Calculated properties

Compound & Case & Theory & Remark & Result \\
\hline
amorphous Hf2Si2O5N2 & one He atom, at one cell's bottleneck, in a ring of 2 Hf, 2 Si, 1 N and 3 O atoms, centred 1.87 Å from the nearest atom of the undisturbed glass, closest contact He to O 2.06 Å, at the transition state & r2SCAN+rVV10 & a learned potential made the glass & highest harmonic normal-mode frequency of the gas species with the glass network fixed 760 cm⁻¹; 2nd highest harmonic frequency from the guest-only partial Hessian 590 cm⁻¹ \\
WO$_3$ (amorphous) & one Ar atom, guest stationary in the most stable position of one cell, its centre 3.15 Å from the nearest atom of the empty glass, nearest guest–host pair Ar–O at 3.19 Å & r2SCAN+rVV10 & a learned potential made the glass; its cells are open ones, with large voids & highest harmonic normal-mode frequency of the gas species with the glass network fixed 70 cm⁻¹; 2nd highest harmonic frequency from the guest-only partial Hessian 40 cm⁻¹; 3rd highest harmonic vibrational wavenumber of the guest in the rigid glass 20 cm⁻¹ \\
amorphous SiOₓ with x = 1.5 (modelled as Si44O66) & one triplet O2 molecule, at one cell's bottleneck, in a ring of 7 Si and 5 O atoms, centred 2.14 Å from the nearest atom of the undisturbed glass, closest contact O to O 2.55 Å, at the transition state & r2SCAN+rVV10 & the glass is a bond-switching model; the search can miss sites where the gas takes an electron or reacts & highest harmonic normal-mode frequency of the gas species with the glass network fixed 1610 cm⁻¹; 2nd highest harmonic frequency from the guest-only partial Hessian 250 cm⁻¹; 3rd highest harmonic vibrational wavenumber of the guest in the rigid glass 240 cm⁻¹; ω$_{harm}$ of the guest (4th highest mode, fixed host) 170 cm⁻¹; ω$_{harm}$ of the guest (5th highest mode, fixed host) 160 cm⁻¹ \\
amorphous MgSiO3 & one Kr atom, at one cell's bottleneck, in a ring of 3 Mg, 3 Si and 6 O atoms, centred 1.19 Å from the nearest atom of the undisturbed glass, closest contact Kr to Mg 2.59 Å, at the transition state & r2SCAN+rVV10 & a learned potential made the glass; bonds of the glass change; a lower path may be missing & highest harmonic normal-mode frequency of the gas species with the glass network fixed 190 cm⁻¹; 2nd highest harmonic frequency from the guest-only partial Hessian 170 cm⁻¹ \\
amorphous As2Se3 & one He atom, at one cell's lowest site, centred 2.81 Å from the nearest atom of the undisturbed glass, closest contact He to Se 3.12 Å, at rest & r2SCAN+rVV10 & a learned potential made the glass & highest harmonic normal-mode frequency of the gas species with the glass network fixed 190 cm⁻¹; 2nd highest harmonic frequency from the guest-only partial Hessian 130 cm⁻¹; 3rd highest harmonic vibrational wavenumber of the guest in the rigid glass 110 cm⁻¹ \\
GeS$_2$ (amorphous) & one NH3 molecule, single-cell bottleneck, center-to-nearest-atom distance 2.59 Å in the pristine glass, closest approach 2.41 Å between H and S, evaluated at the transition state & r2SCAN+rVV10 & a learned potential made the glass; one of the path's saddles is unconfirmed, so the barrier may be too low; a lower path may be missing & highest harmonic normal-mode frequency of the gas species with the glass network fixed 3580 cm⁻¹; 2nd highest harmonic frequency from the guest-only partial Hessian 3550 cm⁻¹; 3rd highest harmonic vibrational wavenumber of the guest in the rigid glass 3430 cm⁻¹; ω$_{harm}$ of the guest (4th highest mode, fixed host) 1630 cm⁻¹; ω$_{harm}$ of the guest (5th highest mode, fixed host) 1610 cm⁻¹; ω$_{harm}$ of the guest (6th highest mode, fixed host) 1010 cm⁻¹ \\
GeSe$_2$ (amorphous) & one CH4 molecule, single-cell bottleneck, center-to-nearest-atom distance 2.13 Å in the pristine glass, closest approach 2.56 Å between H and Se, evaluated at the transition state & r2SCAN+rVV10 & a learned potential made the glass & ω$_{harm}$ of the guest (7th highest mode, fixed host) 1330 cm⁻¹; ω$_{harm}$ of the guest (8th highest mode, fixed host) 1310 cm⁻¹; ω$_{harm}$ of the guest (9th highest mode, fixed host) 1290 cm⁻¹; ω$_{harm}$ of the guest (10th highest mode, fixed host) 360 cm⁻¹; ω$_{harm}$ of the guest (11th highest mode, fixed host) 310 cm⁻¹; ω$_{harm}$ of the guest (12th highest mode, fixed host) 290 cm⁻¹ \\
Ga$_2$O$_3$ (amorphous) & one Ne atom, guest stationary in the most stable position of one cell, its centre 2.24 Å from the nearest atom of the empty glass, nearest guest–host pair Ne–O at 2.43 Å & r2SCAN+rVV10 & a learned potential made the glass & highest harmonic normal-mode frequency of the gas species with the glass network fixed 260 cm⁻¹; 2nd highest harmonic frequency from the guest-only partial Hessian 150 cm⁻¹; 3rd highest harmonic vibrational wavenumber of the guest in the rigid glass 100 cm⁻¹ \\
amorphous MgAl2O4 & one Ne atom, at one cell's bottleneck, in a ring of 2 Al, 2 Mg and 4 O atoms, centred 1.2 Å from the nearest atom of the undisturbed glass, closest contact Ne to Mg 1.93 Å, at the transition state & r2SCAN+rVV10 & a learned potential made the glass; bonds of the glass change & highest harmonic normal-mode frequency of the gas species with the glass network fixed 450 cm⁻¹; 2nd highest harmonic frequency from the guest-only partial Hessian 320 cm⁻¹ \\
Na$_2$Si$_2$O$_5$ (amorphous) & one H2O molecule, at one cell's bottleneck, in a ring of 1 Na, 5 Si and 6 O atoms, centred 2.21 Å from the nearest atom of the undisturbed glass, closest contact H to O 1.58 Å, at the transition state & r2SCAN+rVV10 & a learned potential made the glass; for the intact gas, which may also react with the glass; a lower path may be missing & highest harmonic normal-mode frequency of the gas species with the glass network fixed 3610 cm⁻¹; 2nd highest harmonic frequency from the guest-only partial Hessian 3480 cm⁻¹; 3rd highest harmonic vibrational wavenumber of the guest in the rigid glass 1640 cm⁻¹; ω$_{harm}$ of the guest (4th highest mode, fixed host) 760 cm⁻¹; ω$_{harm}$ of the guest (5th highest mode, fixed host) 710 cm⁻¹; ω$_{harm}$ of the guest (6th highest mode, fixed host) 640 cm⁻¹ \\
GeO$_2$ (amorphous) & one H2O molecule, guest stationary in the most stable position of one cell, its centre 2.4 Å from the nearest atom of the empty glass, nearest guest–host pair H–O at 1.77 Å & r2SCAN+rVV10 & a learned potential made the glass & highest harmonic normal-mode frequency of the gas species with the glass network fixed 3760 cm⁻¹; 2nd highest harmonic frequency from the guest-only partial Hessian 3330 cm⁻¹; 3rd highest harmonic vibrational wavenumber of the guest in the rigid glass 1590 cm⁻¹; ω$_{harm}$ of the guest (4th highest mode, fixed host) 850 cm⁻¹; ω$_{harm}$ of the guest (5th highest mode, fixed host) 590 cm⁻¹; ω$_{harm}$ of the guest (6th highest mode, fixed host) 410 cm⁻¹ \\
CaMgSi$_2$O$_6$ (amorphous) & one N2 molecule, guest stationary in the most stable position of one cell, its centre 2.71 Å from the nearest atom of the empty glass, nearest guest–host pair N–Mg at 2.64 Å & r2SCAN+rVV10 & a learned potential made the glass & highest harmonic normal-mode frequency of the gas species with the glass network fixed 2500 cm⁻¹; 2nd highest harmonic frequency from the guest-only partial Hessian 200 cm⁻¹; 3rd highest harmonic vibrational wavenumber of the guest in the rigid glass 190 cm⁻¹; ω$_{harm}$ of the guest (4th highest mode, fixed host) 150 cm⁻¹; ω$_{harm}$ of the guest (5th highest mode, fixed host) 130 cm⁻¹; ω$_{harm}$ of the guest (6th highest mode, fixed host) 100 cm⁻¹ \\
borosilicate glass with four B to 15 Si (modelled as Si30B8O72) & one He atom, at one cell's bottleneck, in a ring of 8 Si, 3 B and 11 O atoms, centred 1.99 Å from the nearest atom of the undisturbed glass, closest contact He to O 2.34 Å, at the transition state & r2SCAN+rVV10 & the glass is a bond-switching model & highest harmonic normal-mode frequency of the gas species with the glass network fixed 430 cm⁻¹; 2nd highest harmonic frequency from the guest-only partial Hessian 160 cm⁻¹ \\
amorphous Y2Si2O7 & one H2 molecule, at one cell's lowest site, centred 2.49 Å from the nearest atom of the undisturbed glass, closest contact H to O 2.18 Å, at rest & r2SCAN+rVV10 & a learned potential made the glass & highest harmonic normal-mode frequency of the gas species with the glass network fixed 4250 cm⁻¹; 2nd highest harmonic frequency from the guest-only partial Hessian 490 cm⁻¹; 3rd highest harmonic vibrational wavenumber of the guest in the rigid glass 430 cm⁻¹; ω$_{harm}$ of the guest (4th highest mode, fixed host) 420 cm⁻¹; ω$_{harm}$ of the guest (5th highest mode, fixed host) 340 cm⁻¹; ω$_{harm}$ of the guest (6th highest mode, fixed host) 160 cm⁻¹ \\
In$_2$O$_3$ (amorphous) & one H2O molecule, guest stationary in the most stable position of one cell, its centre 1.82 Å from the nearest atom of the empty glass, nearest guest–host pair H–O at 1.30 Å & r2SCAN+rVV10 & a learned potential made the glass; for the intact gas, which may also react with the glass; a lower site may be missing & highest harmonic normal-mode frequency of the gas species with the glass network fixed 1970 cm⁻¹; 2nd highest harmonic frequency from the guest-only partial Hessian 1610 cm⁻¹; 3rd highest harmonic vibrational wavenumber of the guest in the rigid glass 1350 cm⁻¹; ω$_{harm}$ of the guest (4th highest mode, fixed host) 1280 cm⁻¹; ω$_{harm}$ of the guest (5th highest mode, fixed host) 1250 cm⁻¹; ω$_{harm}$ of the guest (6th highest mode, fixed host) 1100 cm⁻¹ \\